DFT results

We ran r²SCAN on substitutional Si (Ni site) at the (111) twin boundary of NiSi in the MnP structure (solute coverage 0.88 atoms/nm²) and found that its nearest-neighbor Si-Ni distance (shortest) is 2.27 angstrom, its shortest Si-Si contact is 2.50 angstrom and its increase in normal expansion over the pure, solute-free grain boundary is 0.05 angstrom.